## amorphous InGaZnO<sub>4</sub>, O atom (bonded to 1 In, 1 Ga and 1 Zn; 2.89 Å from the defect) at an O vacancy (charge +2; the missing O was bonded to 1 In, 1 Ga and 1 Zn; nearest metals In at 2.2 Å, Ga at 2.4 Å, Zn at 2.7 Å, Zn at 2.8 Å and In at 3.2 Å)
DFT-r2SCAN results
remark: not checked against measurements; a learned potential made the glass; without the cell's charged background, about 0.2 eV higher per unit of positive charge; with the core hole its sign may differ
initial-state O 1s binding-energy shift (relative to its element's mean in the defect-free film): 0.32 eV
initial-state O 1s binding-energy shift (relative to the same atom without the defect): 0.52 eV